DFT results

Formula  Space group  System  Functional  Remark  Result
hexagonal N4 Nb3 Ti1  No. 187  -  r²SCAN  -  near-Fermi-level density of states (DOS, window half-width ≈ 0.2 eV) 0.326 states/eV per atom
α-tungsten carbide  -  -  WC  -  near-Fermi-level density of states (DOS, window half-width ≈ 0.2 eV) 0.149 states/eV per atom
orthorhombic Si4 Ti1 V1 Zr2  No. 25  at 9 GPa  r²SCAN  -  near-Fermi-level density of states (DOS, window half-width ≈ 0.2 eV) 0.453 states/eV per atom
tetragonal Al2 Pd2 Sm1  No. 139  keeping the SmPd2Ga2 lattice  GGA-PBEsol  -  near-Fermi-level density of states (DOS, window half-width ≈ 0.2 eV) 2.327 states/eV per atom; spin polarization P close to the Fermi level 70.89 %; max. atomic spin moment m_s 5.598 Bohr magnetons
tetragonal dihafnium nitride (Hf2N)  No. 136  biaxial ε_∥ = +1.2%, (001) plane  AM05  -  near-Fermi-level density of states (DOS, window half-width ≈ 0.2 eV) 0.420 states/eV per atom
rhombohedral C1 In2 Te1  No. 160  biaxial ε_∥ = -1%, (0001) plane  PBEsol+D3(BJ)  -  near-Fermi-level density of states (DOS, window half-width ≈ 0.2 eV) 0.022 states/eV per atom
monoclinic Ni1 Pt3 Si4  No. 6  +2% biaxial (001) strain at constant perpendicular cell length  GGA-PBEsol  -  near-Fermi-level density of states (DOS, window half-width ≈ 0.2 eV) 0.264 states/eV per atom; E_strain 14.34 meV per atom; mean biaxial stress (tension positive) 7.765 GPa
orthorhombic Sn1 Te4 Zr1  No. 65  -  revTPSS  -  near-Fermi-level density of states (DOS, window half-width ≈ 0.2 eV) 0.496 states/eV per atom
Heusler Ni2MnSb  Fm-3m  -  AM05  -  near-Fermi-level density of states (DOS, window half-width ≈ 0.2 eV) 0.540 states/eV per atom; average Fermi velocity 4.555 10⁵ m/s; spin polarization P close to the Fermi level -10.76 %; max. atomic spin moment m_s 3.468 Bohr magnetons
hexagonal ordered Ta0.5Nb0.5N  No. 187  -  GGA-PBEsol  -  near-Fermi-level density of states (DOS, window half-width ≈ 0.2 eV) 0.189 states/eV per atom; average Fermi velocity 4.595 10⁵ m/s; Hill-averaged shear modulus G_H 216.9 GPa; Young's modulus E in the Hill approximation 538.7 GPa; C11 645.1 GPa; C12 230.3 GPa
fluorite-type PtGa2  Fm-3m  -  WC  -  near-Fermi-level density of states (DOS, window half-width ≈ 0.2 eV) 0.386 states/eV per atom; average Fermi velocity 10.43 10⁵ m/s
trigonal ordered HfS0.5SeTe0.5  No. 156  biaxial ε_∥ = -1.2%, (0001) plane  LDA  -  near-Fermi-level density of states (DOS, window half-width ≈ 0.2 eV) 0.213 states/eV per atom
Ni4SiGe3  Pm  -  r²SCAN  -  near-Fermi-level density of states (DOS, window half-width ≈ 0.2 eV) 0.298 states/eV per atom
monoclinic ordered Ta0.25Nb0.75C  No. 12  at 3 GPa  r²SCAN  -  near-Fermi-level density of states (DOS, window half-width ≈ 0.2 eV) 0.344 states/eV per atom
BaPd2Bi2  P4/mmm  -  GGA-PBEsol  -  near-Fermi-level density of states (DOS, window half-width ≈ 0.2 eV) 0.483 states/eV per atom
1T-titanium diselenide  -  +1% biaxial (0001) strain at constant perpendicular cell length  PBE+D3(BJ)  -  near-Fermi-level density of states (DOS, window half-width ≈ 0.2 eV) 0.307 states/eV per atom; average Fermi velocity 3.962 10⁵ m/s; E_strain 1.443 meV per atom; mean biaxial stress (tension positive) 1.375 GPa
tetragonal Bi1 Ca2 Nb1 O6  No. 123  -  r²SCAN  doubtful  near-Fermi-level density of states (DOS, window half-width ≈ 0.2 eV) 0.138 states/eV per atom
orthorhombic Ge6 Ti2 W1  No. 21  +3% biaxial (001) strain at constant perpendicular cell length  r²SCAN  -  near-Fermi-level density of states (DOS, window half-width ≈ 0.2 eV) 0.307 states/eV per atom; E_strain 26.02 meV per atom; mean biaxial stress (tension positive) 8.518 GPa
trigonal C1 Ge1 Sn1 V1  No. 156  -  LDA  -  near-Fermi-level density of states (DOS, window half-width ≈ 0.2 eV) 0.617 states/eV per atom
orthorhombic C1 Hf4 O3  No. 47  -  LDA  -  near-Fermi-level density of states (DOS, window half-width ≈ 0.2 eV) 0.417 states/eV per atom
hexagonal ordered Ta0.5Nb0.5SSe  No. 187  -  PBE+D3(BJ)  -  near-Fermi-level density of states (DOS, window half-width ≈ 0.2 eV) 0.856 states/eV per atom
NbCo  Pm-3m  -  GGA-PBE  -  near-Fermi-level density of states (DOS, window half-width ≈ 0.2 eV) 0.663 states/eV per atom; average Fermi velocity 3.967 10⁵ m/s; spin polarization P close to the Fermi level 28.08 %; max. atomic spin moment m_s 1.474 Bohr magnetons
hexagonal As1 C2 Cl1 Co4  No. 187  at 4 GPa  GGA-PBEsol  -  near-Fermi-level density of states (DOS, window half-width ≈ 0.2 eV) 0.460 states/eV per atom
orthorhombic C3 Ge1 Sn4  No. 25  -  rev-vdW-DF2  -  near-Fermi-level density of states (DOS, window half-width ≈ 0.2 eV) 0.218 states/eV per atom
tetragonal Co2 Hf1 Si1  No. 123  uniaxial strain ε = +1% along [110]  rev-vdW-DF2  -  near-Fermi-level density of states (DOS, window half-width ≈ 0.2 eV) 0.706 states/eV per atom
tetragonal ordered Ba0.5Ca0.5WS3  No. 123  keeping the SrCaW2S6 lattice  GGA-PBE  doubtful  near-Fermi-level density of states (DOS, window half-width ≈ 0.2 eV) 0.337 states/eV per atom
monoclinic Ag5 Cu1 Sn2  No. 6  biaxial ε_∥ = +2.4%, (001) plane  r²SCAN  -  near-Fermi-level density of states (DOS, window half-width ≈ 0.2 eV) 0.273 states/eV per atom; E_strain 5.981 meV per atom; mean biaxial stress (tension positive) 2.164 GPa
Sr2NdIn  Fm-3m  -  WC  -  near-Fermi-level density of states (DOS, window half-width ≈ 0.2 eV) 5.036 states/eV per atom; average Fermi velocity 0.531 10⁵ m/s; spin polarization P close to the Fermi level 87.87 %; max. atomic spin moment m_s 3.750 Bohr magnetons
MoFe2Al  Fm-3m  -  GGA-PBEsol  not the ground state  near-Fermi-level density of states (DOS, window half-width ≈ 0.2 eV) 0.899 states/eV per atom; average Fermi velocity 1.890 10⁵ m/s; spin polarization P close to the Fermi level 80.45 %; max. atomic spin moment m_s 0.447 Bohr magnetons
orthorhombic Ag3 Cu3 Sn2  No. 25  +1.5% [010]/[001] shear strain  GGA-PBE  -  near-Fermi-level density of states (DOS, window half-width ≈ 0.2 eV) 0.286 states/eV per atom; E_strain 0.312 meV per atom; shear stress 0.396 GPa
tetragonal In2 N1 Sb1  No. 115  at 3 GPa  GGA-PBE  -  near-Fermi-level density of states (DOS, window half-width ≈ 0.2 eV) 0.408 states/eV per atom; average Fermi velocity 5.298 10⁵ m/s
rhombohedral Bi1 O3 Ti1  No. 160  -  TPSS  -  near-Fermi-level density of states (DOS, window half-width ≈ 0.2 eV) 0.585 states/eV per atom